Compound & Space group & Method & Magnetic moment per atom [μB/atom] \\
\hline
WFe2O6 & Cmc21 & r2SCAN+U & 0.00 \\